Computed values

PBEsol predicts that Ag₅BrI₄ in I4/mmm, #139 (-2% biaxial strain in the (110) plane) has a mean electronic relative permittivity of 8.021 and a long-wavelength refractive index (mean over directions) of 2.832.
r2SCAN predicts that Al₄GeO₈ in C2/m, #12 has a mean electronic relative permittivity of 3.028 and a long-wavelength refractive index (mean over directions) of 1.740.
PBEsol gives CsVCl₆ in R3̄, #148 (remark: doubtful) a mean electronic relative permittivity of 5.476 and a long-wavelength refractive index (mean over directions) of 2.340.
r2SCAN+D3(BJ) gives KBa₂BiO₅ in Immm, #71 (-2% biaxial strain in the (010) plane) a mean electronic relative permittivity of 3.896 and a long-wavelength refractive index (mean over directions) of 1.974.
r2SCAN gives Fr2LuAgBr6 in Fm-3m a mean electronic relative permittivity of 3.435, a long-wavelength refractive index (mean over directions) of 1.853 and a birefringence (extraordinary less ordinary index) of 0.000.
PBEsol gives ThTeF2 in Pmmn (remark: doubtful) a mean electronic relative permittivity of 8.025 and a long-wavelength refractive index (mean over directions) of 2.833.
r2SCAN predicts that Si4SeS5O2 in P1 has a mean electronic relative permittivity of 4.213 and a long-wavelength refractive index (mean over directions) of 2.053.
r2SCAN+D3(BJ)-ATM gives Na2Be2AsP in Imma a mean electronic relative permittivity of 6.971 and a long-wavelength refractive index (mean over directions) of 2.640.
PBEsol predicts that Cu2ZnZrSe4 in I-42m (+3% shear strain between [001] and [100]) (remark: doubtful) has a mean electronic relative permittivity of 10.59 and a long-wavelength refractive index (mean over directions) of 3.253.
r2SCAN+D4 predicts that Ga2STe2 in Cc has a mean electronic relative permittivity of 7.485 and a long-wavelength refractive index (mean over directions) of 2.736.
PBEsol gives dilithium peroxide in P4₂/mnm, #136 (at 3 GPa) a mean electronic relative permittivity of 2.647, a long-wavelength refractive index (mean over directions) of 1.627 and a birefringence (extraordinary less ordinary index) of -0.150.
r2SCAN predicts that NaCl-type baria has a mean electronic relative permittivity of 3.881, a long-wavelength refractive index (mean over directions) of 1.970 and a birefringence (extraordinary less ordinary index) of 0.000. When it is measured, the electronic permittivity is 4 (square of refractive index) and the refractive index is 1.98 (at 589.3 nm, 293 K).
r2SCAN+D4 gives alpha-silver aluminium oxide (+3% shear strain between [0001] and [11-20]) a mean electronic relative permittivity of 5.326 and a long-wavelength refractive index (mean over directions) of 2.308.
PBEsol gives Be₂Cd₂S₃Se in P3m1, #156 (remark: doubtful) a mean electronic relative permittivity of 6.337, a mean lattice thermal conductivity at 300 K of 5.011 W/(m K), a lattice thermal conductivity across the c axis at 300 K of 5.384 W/(m K), a lattice thermal conductivity along the c axis at 300 K of 4.265 W/(m K), a mean lattice thermal conductivity at 300 K with a single isotope of each element of 5.090 W/(m K) and a long-wavelength refractive index (mean over directions) of 2.517.
PBEsol gives distrontium stannate in Cmce, #64 a mean electronic relative permittivity of 3.978 and a long-wavelength refractive index (mean over directions) of 1.995.
PBEsol gives gallium(III) arsenate in C222₁, #20 a mean electronic relative permittivity of 2.940 and a long-wavelength refractive index (mean over directions) of 1.715.